First-principles data

When Bi2Pt4CaBaSb2 (P2_1/m) (m/n superlattice, m = 2, n = 2) is calculated with r²SCAN, the average distance from Ba to its 17 nearest neighbors is 3.660 Å and the average distance from Ca to its 17 nearest neighbors is 3.620 Å.